Calculated properties

According to TASK, orthorhombic Al5P3As2 (space group Imm2) has a hole eff. mass (directional harmonic avg.) of 0.385 m_0.

According to r2SCAN, TaSn3S5Te2Se (space group Pm) (remark: doubtful: it includes the strain energy of another functional's geometry) has a ΔE_f of -0.50 eV per atom.